DFT results

PET-MAD-S 1.6 (machine-learned potential) run on As1 Pd3 Pt1 in C2/m, no. 12 finished: enthalpy of formation = -0.3 eV per atom